First-principles data

In2CN in R-3m, (11-20) surface, 10.0 Å film by r²SCAN => density of electronic states g(E) within roughly 0.2 eV on either side of the Fermi level 0.560 states/eV per atom